Crystal	Symmetry	Method	Remark	ΔH_mix relative to ScGaAl₂N₄ (Pm) and ScGaY₂N₄ (Pm) [meV/atom]
ScGaYAlN₄	Pm, #6	r2SCAN+D3(BJ)	doubtful: it includes the strain energy of another functional's geometry	6.901